At the HSE06 hybrid DFT level, Al on Si's site next to interstitial C in diamond cubic Si (Fd-3m) (remark: Al_Si–C_i can rearrange into a lower defect) shows an E_b (Fermi level in the middle of the gap, positive if bound) of 0.76 eV, an E_b (Fermi level at the conduction band minimum, positive if bound) of 0.40 eV and an E_b (neutral defects, positive if bound) of 1.33 eV.
According to HSE06 hybrid DFT, P on Si's site next to a vacancy of Si in 3C-SiC (F-43m) (remark: P_Si–v_Si(+1) can rearrange into a lower defect; P_Si–v_Si can rearrange into a lower defect; v_Si(+1) can rearrange into a lower defect; v_Si can rearrange into a lower defect) has an E_b (Fermi level at the valence band maximum, positive if bound) of 0.02 eV.
According to PBE0, an Al_Zr-F_i pair in monoclinic ZrO2 (remark: Al_Zr–F_i can rearrange into a lower defect; F_i can rearrange into a lower defect) has an E_b (Al_Zr⁻¹ + F_i⁻¹ → (Al_Zr–F_i)⁻², positive if bound) of 0.14 eV.
At the HSE06 hybrid DFT level, a V_In-V_P pair in ZB InP (remark: v_In can rearrange into a lower defect) shows an E_b (V_In⁻¹ + V_P⁺¹ → (V_In–V_P)⁰, positive if bound) of 2.38 eV and an E_b (V_In⁻³ + V_P⁺¹ → (V_In–V_P)⁻², positive if bound) of 2.04 eV.